When W6SiAs (space group Pm-3) (on the lattice of V6SiAs) is calculated with HSE, the density of states within about 0.2 eV of the Fermi level is 0.305 states/eV per atom.